Calculated properties

thermal ALD of nickel on Ni(111) from (η5-cyclopentadienyl)nitrosylnickel, then HCHO (doses: 10 Pa for 2 s then 100 Pa for 10 s, with 5 s purges) was studied in a mean-field microkinetic model on rev-vdW-DF2 (worse than guessing on published processes) (remark: this model missed its lab check; may miss an oxide, with no Hubbard U; the model has no sink for the precursor's carbon, so any that stays limits growth; no growth of Ni, with solid C favoured; that may be false, as this functional puts deposition too far uphill; not yet steady), where its net growth per cycle (GPC) of Ni at 200 °C equals 0.013 atoms/nm².